First-principles data

formula  case  theory  remark  result
the reaction HI* → H* + I* on Mo(110) precovered with 6.2 Br per nm²  1.12 nm² cell  rev-vdW-DF2  this method missed its lab check on clean surfaces' barriers; any barrier to entering the layer is left out; the saddle is mainly another motion than the bond's breaking  TS energy vs. gas-phase reactant -0.51 eV
*Ru(CH<sub>2</sub>CHCHCH<sub>2</sub>)(CO)<sub>3</sub> → *Ru(CH<sub>2</sub>CHCHCH)(CO)<sub>3</sub> + *H on Ru(0001) predosed with oxygen to 10.1 atoms nm⁻²  surface cell area 1.59 nm²  r2SCAN+rVV10//rev-vdW-DF2  the same calculation in rev-vdW-DF2 missed its lab check on clean surfaces' barriers  TS energy vs. gas-phase reactant -1.23 eV; transition-state energy relative to that on the clean surface, both referenced to the gas phase 3.36 eV